Simulation summary

HSE06 predicts that a substitutional Ge impurity (site 1 of 2) in hexagonal graphite (C) (1-in-36 replacement) (remark: doubtful: the k-points may have missed a band edge, or a crossing of bands) has a calculated highest occupied to lowest unoccupied eigenvalue gap of 0.182 eV.
LDA predicts that TaWS<sub>4</sub> [Cm, monoclinic] has a mean density of states in a window of roughly ±0.2 eV centred on E<sub>F</sub> of 0.422 states/eV per atom.
RPBE predicts that the (100) surface of FeNiB2 [Pmn21] (9.2 Å film) (remark: doubtful: it includes the strain energy of another functional's geometry) has an E<sub>surf</sub> of 2.9 J/m².
r2SCAN predicts that the Sr<sub>2</sub>FeO<sub>3</sub>Cl (100) surface [P4/nmm, tetragonal] (9.7 Å thick layer) (remark: not the ground state) has a work function of 3.1 eV.
PBEsol predicts that ordered TiPtSi<sub>0.5</sub>Ge<sub>0.5</sub> [P-4m2, tetragonal] (remark: doubtful) has a static relative permittivity of 24.
PBEsol predicts that the GeSi<sub>4</sub>C (010) surface [Imm2, orthorhombic] (7.2 Å thick layer) has an E<sub>surf</sub> of 1.1 J/m².
r2SCAN+D3(BJ) predicts that a Br-on-Se substitution (next to 3 Mo) in ordered Mo<sub>0.75</sub>W<sub>0.25</sub>SSe [R3m, rhombohedral] (1-in-8 replacement) has a substitutional energy of 1.2 eV.
r2SCAN+D3(BJ) predicts that a freestanding sheet of ZrSn<sub>2</sub>S<sub>3</sub>Se<sub>3</sub> [Cm, monoclinic] (thickness of 2 layers) (remark: doubtful) has a CBM depth below vacuum of 5.5 eV.